gas-phase dissociative ionization e⁻ + GaMeI2 → GaI2⁺ + CH3 + 2 e⁻ by r²SCAN-D4//ωB97X-D3(BJ) (remark: not checked against measurements) → thermochemical threshold energy at 0 K 10.22 eV